DFT results

Formula	Case	Method	Remark	d_avg of the bonds involved in the stretching mode [Å]
α-cristobalite SiO2(101) with 4.9 single silanols per nm²	band of the O-H stretch of OH bonded to Si (the lower in wavenumber of 2 such; 2 modes per cell) at the reacting site after the step O-HfCl3* + Me2NNH2 → O-HfCl2(NHNMe2)* + HCl (earlier: HfCl4 binds at O-H and loses Cl as HCl), 1.6 nm² cell	DFT-PBEsol	the product may have lower forms	0.975